Simulation summary

We ran r2SCAN+rVV10 on C9H6BrNO2 (P21/c) and found that its DOS effective mass m_d* of the conduction band is 9.6 m_e, its effective density of states in the conduction band at 300 K is 7.5e+20 cm^-3, its E_CB2 − E_CB1 is 0.00 eV, its hole eff. mass is 8.5 m_e, its effective hole mass for density of states calculations is 8.7 m_e and its effective density of states in the valence band at 300 K is 6.4e+20 cm^-3.
We ran r2SCAN+U on BaV(PO4)2 (P-1) and found that its effective density of states in the valence band at 300 K is 2.5e+20 cm^-3, its valence-band separation E_v1 − E_v2 within the VBM spin channel is 1.00 eV and its depth of the opposite-spin valence-band top below the VBM is 1.07 eV.
We ran r2SCAN+rVV10 on C18H12Cl3OP (P-1) and found that its ΔH_f is -0.10 eV per atom.
When SrCoNbO5 (C2/c) is calculated with r2SCAN+U, the E above hull is 82 meV per atom and the theoretical density is 4.88 g/cc.